Calculations on the reaction ScCl2* → ScCl* + Cl* on Al/Sc-terminated Al3Sc(111) with harmonic transition-state theory on rev-vdW-DF2 (remark: this method missed its lab check on barriers) yield a log10 of the forward rate constant in s⁻¹ at 200 °C of 3.5, a log10 of the forward rate constant in s⁻¹ at 300 °C of 5.1, a log10 of the forward rate constant in s⁻¹ at 400 °C of 6.2 and a log10 of the backward rate constant in site⁻¹ s⁻¹ at 300 °C and unit coverages of 12.4. With harmonic transition-state theory on RPBE//rev-vdW-DF2, we obtain for the reaction Al(N(CH3)2)2(Cp)* → Al(N(CH3)2)2* + (Cp)* on Al-terminated γ-TiAl(110) a log10 of the forward rate constant in s⁻¹ at 200 °C of 11.1, a log10 of the forward rate constant in s⁻¹ at 300 °C of 11.4, a log10 of the forward rate constant in s⁻¹ at 400 °C of 11.6, a log10 of the backward rate constant in site⁻¹ s⁻¹ at 300 °C and unit coverages of 4.2 and a log10 of the reaction probability per incident gas molecule at 300 °C of -3.5. With harmonic transition-state theory on optB88-vdW//rev-vdW-DF2, we obtain for the reaction CCHCHCHCHCC* → CCHCHCCHCC* + H* on Mo(110) (remark: the same calculation in rev-vdW-DF2 missed its lab check on barriers) a log10 of the forward rate constant in s⁻¹ at 200 °C of 7.6, a log10 of the forward rate constant in s⁻¹ at 300 °C of 8.6, a log10 of the forward rate constant in s⁻¹ at 400 °C of 9.4 and a log10 of the backward rate constant in site⁻¹ s⁻¹ at 300 °C and unit coverages of 5.2. Calculations on the reaction CH2CH* → CH2* + CH* on W(110) with harmonic transition-state theory on rev-vdW-DF2 (remark: this method missed its lab check on barriers) yield a log10 of the forward rate constant in s⁻¹ at 200 °C of 4.6, a log10 of the forward rate constant in s⁻¹ at 300 °C of 6.2, a log10 of the forward rate constant in s⁻¹ at 400 °C of 7.3 and a log10 of the backward rate constant in site⁻¹ s⁻¹ at 300 °C and unit coverages of -0.4. With harmonic transition-state theory on r2SCAN+rVV10//rev-vdW-DF2, we obtain for cyclo[C(CH2CH3)CH2CH2CHCHCH]* → cyclo[C(CH2CH3)CH2CHCHCHCH]* + H* on Ru(0001) (remark: the same calculation in rev-vdW-DF2 missed its lab check on barriers) a log10 of the forward rate constant in s⁻¹ at 200 °C of 13.0, a log10 of the forward rate constant in s⁻¹ at 300 °C of 13.1, a log10 of the forward rate constant in s⁻¹ at 400 °C of 13.1, a log10 of the backward rate constant in site⁻¹ s⁻¹ at 300 °C and unit coverages of 4.9 and a log10 of the reaction probability per incident gas molecule at 300 °C of 0.0. With harmonic transition-state theory on RPBE//rev-vdW-DF2, we obtain for the reaction Al(iPr-amd)(C2H5)2* → Al(iPr-amd)(C2H5)* + C2H5* on Al/Ni-terminated NiAl(110) (iPr-amd: N,N'-diisopropylacetamidinate) (remark: the reactant is unbound in this method, so this means little) a log10 of the forward rate constant in s⁻¹ at 200 °C of -2.5, a log10 of the forward rate constant in s⁻¹ at 300 °C of -0.1 and a log10 of the forward rate constant in s⁻¹ at 400 °C of 1.6. Calculations on the ring-to-chain isomerization of adsorbed C6 on Si-terminated NbSi2(10-12) (chain-C6: a chain of bare carbon atoms, ring-C6: a ring of bare carbon atoms) with harmonic transition-state theory on optB88-vdW//rev-vdW-DF2 (remark: the same calculation in rev-vdW-DF2 missed its lab check on barriers; the surface itself rearranges) yield a log10 of the forward rate constant in s⁻¹ at 200 °C of 8.4, a log10 of the forward rate constant in s⁻¹ at 300 °C of 9.3, a log10 of the forward rate constant in s⁻¹ at 400 °C of 10.0 and a log10 k_b(300 °C) in s⁻¹, backward reaction of 0.7. With harmonic transition-state theory on RPBE//rev-vdW-DF2, we obtain for C2H5(ads) → CH3CH(ads) + H(ads) on Si-terminated CoSi2(111) a log10 of the forward rate constant in s⁻¹ at 200 °C of 5.2, a log10 of the forward rate constant in s⁻¹ at 300 °C of 6.5, a log10 of the forward rate constant in s⁻¹ at 400 °C of 7.3 and a log10 of the backward rate constant in site⁻¹ s⁻¹ at 300 °C and unit coverages of 9.7. Calculations on the reaction cyclo[CH(SiH)CHCHCHCH]* → cyclo[CH(Si)CHCHCHCH]* + H* on Ni/Si-terminated NiSi(010) (axes b < a < c) with harmonic transition-state theory on optB88-vdW//rev-vdW-DF2 (remark: the same calculation in rev-vdW-DF2 missed its lab check on barriers) yield a log10 of the forward rate constant in s⁻¹ at 200 °C of 6.6, a log10 of the forward rate constant in s⁻¹ at 300 °C of 7.8 and a log10 of the forward rate constant in s⁻¹ at 400 °C of 8.6. Calculations on the reaction SiClI3* → SiI3* + Cl* on Si-terminated Mo3Si(110) with harmonic transition-state theory on optB88-vdW//rev-vdW-DF2 (remark: the same calculation in rev-vdW-DF2 missed its lab check on barriers; only an estimate, as no saddle converged; further bonds break past the saddle) yield a log10 of the forward rate constant in s⁻¹ at 200 °C of 7.5, a log10 of the forward rate constant in s⁻¹ at 300 °C of 8.5, a log10 of the forward rate constant in s⁻¹ at 400 °C of 9.2, a log10 of the backward rate constant in site⁻¹ s⁻¹ at 300 °C and unit coverages of 6.2 and a log10 of the reaction probability per incident gas molecule at 300 °C of 0.0. With harmonic transition-state theory on optB88-vdW//rev-vdW-DF2, we obtain for *SiBr2Cl2 → *SiBr2Cl + *Cl on t-MoSi2(112) (tetragonal phase, Si-terminated) (remark: the same calculation in rev-vdW-DF2 missed its lab check on barriers) a log10 of the forward rate constant in s⁻¹ at 200 °C of 6.5, a log10 of the forward rate constant in s⁻¹ at 300 °C of 7.8, a log10 of the forward rate constant in s⁻¹ at 400 °C of 8.6, a log10 of the backward rate constant in site⁻¹ s⁻¹ at 300 °C and unit coverages of -5.8 and a log10 of the reaction probability per incident gas molecule at 300 °C of -4.3. With harmonic transition-state theory on rev-vdW-DF2, we obtain for the reaction Ir(EtCp)(cod)* → Ir(EtCp)* + cod* on Si-terminated IrSi(011) (axes b < a < c) (cod: 1,5-cyclooctadiene) (remark: this method missed its lab check on barriers; the path may rise further; the barrier may be far too high, as the path may not begin at the reactant's lowest pose; only an estimate, as no saddle converged) a log10 of the forward rate constant in s⁻¹ at 200 °C of 4.5, a log10 of the forward rate constant in s⁻¹ at 300 °C of 5.8, a log10 of the forward rate constant in s⁻¹ at 400 °C of 6.7, a log10 of the backward rate constant in site⁻¹ s⁻¹ at 300 °C and unit coverages of -11.7 and a log10 of the reaction probability per incident gas molecule at 300 °C of -1.3.